DFT results

We ran MACE-MPA-0 (machine-learned potential) on CoNi4AlSi4 [Cmmm] (remark: doubtful: the cell and its end members may not have kept one structure) and found that its mixing energy relative to CoNi4Al5 and CoNi4Si5 in the Cmmm structure is -25.96 meV atom⁻¹.